Computed values

formula; case; theory; remark; result
c-indium oxide; Mg_In–Zn_In complex, charge 0, on the In site with 6 O at 2.13 to 2.23 Å, atom: Mg with 6 O at 2.04 to 2.12 Å, part of the defect; PBEsol ΔSCF on r2SCAN geometries; "such values missed their lab check, which had only other elements; the frozen core may make Mg's shifts 10 to 20% too large"; Mg 2p XPS chemical shift vs. Mg on the In site (q = -1) 0.34 eV
4H-silicon carbide; Be_Si–Mg_Si complex, 4H polytype, charge -2, on the Si site with 4 C at 1.88 to 1.89 Å, atom: Mg with 4 C at 2.07 to 2.18 Å, part of the defect; r2SCAN ΔSCF; "such values missed their lab check, which had only other elements; the ground state's spin is unsure; the frozen core may make Mg's shifts 10 to 20% too large; less sure, as charge may have moved towards the hole"; "Mg 2p XPS chemical shift vs. Mg on the Si site (q = -2) 0.62 eV; core-hole screening contribution to the Mg 2p binding-energy shift with respect to substitutional Mg_Si with charge -2 -0.13 eV"